Calculated properties

RPBE ΔSCF on r2SCAN+rVV10 geometries run on Mo(110) surface with a 1/2 ML (2×1) oxygen overlayer in threefold sites, surface Mo atom (bonded to O and 10 Mo, and to Cl of the adsorbate; 1.1 Å below the adsorbate-free surface's top heavy atom; one of 2 alike) beside intact adsorbed MoCl5, areal coverage of 0.89 per square nanometer (remark: its lab check passed, but had no case like this; partly dissociated, with a bond stretched by over 18%; at best metastable, as a reacted form is lower) finished: EB(Mo 3d5/2) (EF = 0, calibrated to one experimental line) = 228.10 eV, XPS chemical shift of Mo 3d5/2 from the substrate component = 0.20 eV